According to DFT-r2SCAN, Au4PdMg5 (P4/mmm) has a volume of 17.1 Å³ per atom.
At the r2SCAN+rVV10 level, UKSe3S (P21/m) shows a volume of 27.1 Å³ per atom.